DFT results

According to r2SCAN+rVV10, an unsupported 6-cation-layer ZrO2 (101) slab cleaved from the tetragonal P42/nmc phase (indices referred to a 3.6 × 3.6 × 5.2 Å cell, clean surfaces, 1 Ca substituting for Zr and 1 O vacancy per 45 Å² surface cell, dopants in the top cation layer) (remark: not checked against measurements) has a dopant solution energy per Ca atom, rock-salt CaO consumed and monoclinic ZrO2 released of -1.303 eV per Ca and a change in the vacuum level difference across the slab relative to the undoped slab (surface closer to the dopants minus surface farther away) of -0.53 eV.